DFT results

CaMg11Zn12Se24 in Pm was studied in HSEsol, where its formation energy from the elements equals -1.14 eV per atom.